Simulation summary

Formula  Symmetry  Method  Result  measured
double perovskite TaAlSr₂O₆  -  r²SCAN+D3(BJ)  static dielectric constant ε0 22.3  static permittivity 11.78 (cubic, ordered)
SnSrSb₂O₈  #12  SevenNet-l3i5 (machine-learned potential)  bulk modulus B0 36 GPa  -
Zr₆C₂O  #162  r²SCAN+SOC  density of electronic states g(E) within roughly 0.2 eV on either side of the Fermi level 0.880 states/eV per atom  -
CsLiSO4  F-43m  DFT (PBEsol)  static dielectric constant ε0 6.2  -